near-interfacial V_O in an amorphous HfO2/InGa3Zn2O8 bilayer, both layers amorphous, z = 3.0 Å into a-HfO2 (z = 0 at interface 2), bonding neighbors: 3 Hf; HISS (remark: one site in one model; one charge is only metastable; not converged with the cell's size; a lower structure may be missing; the same calculation in HSE06 missed its lab check); +2/+1 trap level above the valence band edge of amorphous InGa3Zn2O8 4.77 eV; +2/0 trap level above the valence band edge of amorphous InGa3Zn2O8 4.60 eV
an O vacancy with added N near the interface of amorphous Al2O3 on amorphous InGa3Zn2O8, 4.9 Å into the amorphous InGa3Zn2O8 from interface 1; r²SCAN (remark: one site in one model; the glass itself may hold the carrier; the same calculation in HSE06 missed its lab check); +1/0 trap level above the valence band edge of amorphous InGa3Zn2O8 1.01 eV; 0/-1 trap level above the valence band edge of amorphous InGa3Zn2O8 1.69 eV